Computed values

1. wurtzite GaN (P63mc), In on Ga's site next to Mn on Ga's site, charge +1, spin 3/2, about C1 symmetry, nucleus: Ga with 4 N at 1.93 to 2.01 Å, 3.18 Å from the atom with the most spin: PBEsol on HSE06 geometries (remark: the isotropic part lacks core polarization) A<sub>iso</sub>(⁶⁹Ga) 17.4 MHz, ⁶⁹Ga anisotropic hyperfine parameter b (A∥ = a + 2b) 1.29 MHz
2. hydroxylated hexagonal (wurtzite) ZnO(10-10) with terminal OH at 3.0, bridging OH at 3.0 and H<sub>2</sub>O at 3.0 per nm², Si atom (in Cl5Si2; bonded to 2 Cl and Si, and to O of the surface) of the adsorbed product of the step O-H* + Si2Cl6 → O-Si(SiCl3)Cl2* + HCl (SiCl3 = trichlorosilyl), surface coverage 0.75 nm⁻²: r2SCAN+rVV10 (remark: the product may have lower forms) minimum Si–Cl bond length 2.05 Å, longest Si–Cl bond length 2.06 Å, bond distance R(Si–Si) 2.33 Å, adsorbate–substrate bond distance d(Si–O) 1.59 Å, vertical distance above the highest heavy atom of the adsorbate-free surface 1.6 Å
3. amorphous indium gallium oxide with an atomic In:Ga ratio of 2:1, O atom (bonded to 2 In and 1 Ga at 1.83 to 2.14 Å), quenched sample no. 4, free of defects: DFT (r2SCAN) (remark: such values missed their lab check; a learned potential made the glass) NQCC C_Q for ¹⁷O 5.51 MHz, electric field gradient asymmetry parameter 0.66
4. InGaZnO<sub>4</sub> quenched into the amorphous state at 3 K ps⁻¹, In atom (bonded to 6 O; 3.66 Å from the defect) at interstitial H (charge +1; as a hydroxyl; nearest metals Zn at 2.3 Å, Zn at 2.4 Å, Zn at 2.5 Å, Ga at 2.6 Å and In at 2.9 Å): DFT (r2SCAN) (remark: such values missed their lab check, which had only other elements; a learned potential made the glass; includes a lasting rearrangement of the glass) ¹¹⁵In NMR quadrupolar coupling parameter C_Q 118 MHz, electric field gradient asymmetry parameter 0.74
5. a-InGaZnO (In:Ga:Zn = 1:4:1), O atom (neighbours Ga at 1.88 Å (which has 3 O), Zn at 1.92 Å (4 O), In at 2.09 Å (5 O); 2.92 Å from the defect) at an O vacancy (charge 0; the missing O was bonded to 3 Ga and 1 Zn; nearest metals Ga at 1.4 Å, Ga at 1.8 Å, Ga at 2.4 Å, Zn at 2.5 Å and Ga at 3.7 Å), smeared by 1 eV, energy axis anchored to the peak position measured for ZnO: r2SCAN with half a core hole (remark: such values missed their lab check; a learned potential made the glass) oxygen K-edge XAS onset (0.25 Mb cross-section threshold) 531.50 eV, intensity-weighted mean energy of the O K-edge absorption (528–548 eV) 538.92 eV, location of the 1st of 4 maxima in the O K-edge absorption cross-section 533.7 eV, O K-edge NEXAFS peak energy (2nd peak out of 4) 537.0 eV, O K-edge photoabsorption peak location (no. 3 of 4) 541.8 eV, energy of the 4th of 4 peaks in the oxygen K-edge X-ray absorption spectrum 546.8 eV
6. AlN (aluminium nitride), O<sub>N</sub>-O<sub>N</sub> complex, charge -2, C1 symmetry, local vibrational mode: the only one, mainly a stretch of Al-O: DFT (r2SCAN) (remark: may lie within the host's longitudinal optical band) harmonic vibrational frequency 947 cm⁻¹, harmonic mode frequency ω (¹⁸O/¹⁸O defect instead of ¹⁶O/¹⁶O) 927 cm⁻¹, ω<sub>harm</sub> (¹⁴N → ¹⁵N at a nearby N site) 938 cm⁻¹
7. H_Ir in the outermost atomic layer of Ir(100), H sitting off-center within the vacancy, E<sub>f</sub> of the vacancy included: rev-vdW-DF2 (remark: this method missed its lab check on pure metals; the real surface reconstructs, unlike this one; metastable, as the impurity lies lower away from the site) E<sub>sub</sub>(H_Ir), references ½ H<sub>2</sub> gas and solid Ir 0.91 eV, impurity segregation energy, E(this site) − E(same site type 3.8 Å deep) -1.22 eV
8. amorphous Ga-Zn oxide (Ga:Zn = 1:2), Zn atom (bonded to 4 O; 2.46 Å from the defect) at interstitial H (charge +1; as a hydroxyl; nearest metals Zn at 2.4 Å, Zn at 2.5 Å, Ga at 2.6 Å, Zn at 2.7 Å and Ga at 3.4 Å): DFT (r2SCAN) (remark: not checked against measurements; a learned potential made the glass; includes a lasting rearrangement of the glass; without the cell's charged background, about 0.2 eV higher per unit of positive charge; with the core hole its sign may differ) initial-state chemical shift of the Zn 1s binding energy from its mean in the defect-free film 0.02 eV, initial-state Zn 1s core-level shift (CLS) from the same atom's binding energy in the pristine structure 0.11 eV
9. Nb2N (P-31m), K on Nb's site, rich limits set by the pure elements or spontaneous vacancies, ignoring other compounds: optB86b-vdW on r2SCAN geometries (remark: not checked against measurements) solution energy of K under Nb-rich conditions, relative to bulk K 5.10 eV, solution energy of K under N-rich conditions, relative to bulk K 3.53 eV
10. monoclinic hafnium(IV) oxide, Zr<sub>Hf</sub>-Zr<sub>Hf</sub> complex, charge -1, spin 1/2, about C1 symmetry, nucleus: Hf with 7 O at 2.05 to 2.24 Å, 3.43 Å from the atom with the most spin: r2SCAN on HSE06 geometries spin density integrated over the atom's Voronoi cell 0.023 electrons
11. bilayer of PtSSe (S-Pt-Se from the bottom) in AbC BaC stacking, anion positions in capital letters, lowest atomic plane first: r2SCAN+rVV10 (remark: not checked against measurements) E<sub>tot</sub> − E<sub>tot</sub>(AbC AcB stacking) -9.18 meV per unit cell, potential step (top vacuum minus bottom vacuum) 1159.8 mV, bottom-to-top interlayer electron transfer Δn 9.88 ×10¹² cm⁻²
12. galena (PbS) (Fm-3m), N on S's site: hybrid DFT (HSE06) (remark: this method missed its lab check) upper limit of the stable charge-state range 0.00 e, lowest stable charge state -1 e
13. diamond (carbon), C<sub>i</sub>-C<sub>i</sub> complex, charge -1, C1 symmetry, local vibrational mode: the 8th highest of 9 found about its light atoms, mostly of atoms other than the defect's C and C: DFT (r2SCAN) harmonic vibrational frequency shift on substituting ¹³C for both ¹²C atoms of the defect -6.4 cm⁻¹
14. Y,Ta-codoped polar orthorhombic Hf<sub>0.5</sub>Zr<sub>0.5</sub>O<sub>2</sub> (Pca2₁) with 6.25% Y and 6.25% Ta on the cation sites, coherent with the (001) plane of the polar phase at +2% biaxial strain, in its own most stable orientation, one SQS supercell (Hf<sub>14</sub>Zr<sub>14</sub>Y<sub>2</sub>Ta<sub>2</sub>O<sub>64</sub>): r2SCAN+rVV10 average effective coordination number of Y 6.7, average bond length of Y 2.273 Å, average effective coordination number of Hf 6.5, average bond length of Hf 2.138 Å, average effective coordination number of Zr 6.6, average bond length of Zr 2.154 Å
15. amorphous indium zinc oxide with an atomic In:Zn ratio of 1:5, O atom (bonded to 4 Zn; 2.77 Å from the defect) at interstitial H (charge -1; as H on metal; nearest metals Zn at 1.7 Å, In at 1.9 Å, In at 2.8 Å, Zn at 2.8 Å and Zn at 2.9 Å): DFT (r2SCAN) (remark: not checked against measurements; a learned potential made the glass; usually not the lowest form at this charge; without the cell's charged background, about 0.2 eV higher per unit of positive charge; with the core hole its sign may differ) initial-state chemical shift of the O 1s binding energy from its mean in the defect-free film -0.29 eV, initial-state O 1s core-level shift (CLS) from the same atom's binding energy in the pristine structure -0.18 eV
16. ordered Hf<sub>0.5</sub>Zr<sub>0.5</sub>O<sub>2</sub> (Pc), point defect La<sub>Zr</sub>, spin state with total moment 3 μB for defect charge +2 and 2 μB for defect charge +1: DD-r2SCAN (remark: the same atoms are lower as another defect; the spin is unsure; the host also self-traps holes; such values missed their lab check) optical ionization energy (vertical) for hole detrapping from charge +2 2.27 eV
17. wet-etch step in which aqueous HF<sub>2</sub>⁻ breaks the Si-O bond of the SiO<sub>2</sub> cluster model SiF<sub>3</sub>-OSi(OH)<sub>3</sub>, no further explicit solvent waters, etchant at 1 M, associative pathway: ωB97M-V/SMD//B3LYP-D4 (remark: this method missed its lab check; with so few waters the separated reactants lie too high, so the etchant seems too reactive) product complex (PC) electronic energy relative to infinitely separated reactants -105.8 kJ mol⁻¹
18. interstitial oxygen close to the interface of a-SiO<sub>2</sub> on 1L MoS<sub>2</sub>, 0.1 Å into the monolayer MoS2 from interface 1, bonded to 1 S at charge 0, bonded to 1 S at charge -2: TASK (remark: one site in one model; shallow levels aren't counted) stable charge state q for all Fermi levels in the gap of the MoS<sub>2</sub> monolayer 0.00 e
19. Cl on the Si site at the tetragonal MoSi<sub>2</sub>(110)/N-terminated wurtzite AlN(000-1) coincidence interface, 1 solute per 0.71 nm², 4:9 surface unit cell match, twist angle 0.1°, AlN strain -2.8% and -3.1%: RPBE (remark: the same calculation in r2SCAN missed its lab check; an idealized interface, with no sites tried inside the AlN; the conductor would break within itself first; the fracture surfaces are metastable) Rice-Wang change in work of separation per solute atom, solute on the MoSi<sub>2</sub> fracture surface (negative if embrittling) -3.45 eV
20. bixbyite-structure In<sub>2</sub>O<sub>3</sub>(111) surface hydroxylated with 3.4 bridge-bonded OH per nm², reaction O-H* + AlCl3 → O-AlCl2* + HCl (first ligand exchange), in-plane supercell area 1.78 nm²: RPBE//r2SCAN+rVV10 (remark: r2SCAN+rVV10 missed its lab check on barriers; the saddle may be that of another motion) energy barrier measured from the adsorbed state 1.15 eV, E<sub>TS</sub> relative to separated reactants -0.60 eV, reverse activation energy from an intermediate 0.35 eV, overall energy barrier including desorption (largest rise from any state to a later one) 1.15 eV
21. wurtzite-phase CdSe (P6_3mc) with an In concentration of 4.9×10²⁰ cm⁻³ (2.78% of the Cd sites), ordered doping with neutral centers, lattice parameters constrained to undoped r2SCAN+rVV10 values, excluding spin-orbit coupling: DFT (r2SCAN) (remark: not checked against measurements) Fermi level relative to the conduction band minimum of the undoped host at the same electron concentration with a jellium background 1.100 eV
22. gaseous PbH, name: lead monohydride: binary-encounter-Bethe (BEB) theory on G0W0 levels//ωB97X-D3(BJ) (remark: not checked against measurements; too low, as an outer core shell is left out) electron kinetic energy at the ionisation cross-section peak (E<sub>peak</sub>) 42 eV
23. first transition state in the aqueous cleavage of the Si-Si bond of Si(OH)2-Si on an edge of a ten-atom cage cut from silicon and capped with H, as on a (100) face (a cluster model of silicon) by HF2⁻ with NH4⁺, 3 further explicit waters, etchant at 1 mol/L, its parts already together, associative path; at this point: Si-F forms: B3LYP-D4/C-PCM Si-Si bond distance (bond to the leaving group) 2.349 Å, imaginary frequency magnitude 87 cm⁻¹, bond-forming Si–F distance 2.341 Å, bond angle between the attacking and departing groups 81 °
24. pristine bixbyite Y<sub>2</sub>O<sub>3</sub>(111), etch step *Y + *OH + HF(g) → *Y-F + H2O(g) (HF turning OH into H2O; once the site has reacted with 1 HF), A<sub>cell</sub> = 1.94 nm²: r2SCAN+rVV10 (remark: not checked against measurements; a higher saddle may lie on the way; the barrier may be largely the molecule's release from another site) activation energy E<sub>a</sub> with respect to the adsorbed reactant state 1.02 eV, TS energy relative to isolated reactants -0.18 eV, activation energy of the reverse reaction starting from the adsorbed products 1.30 eV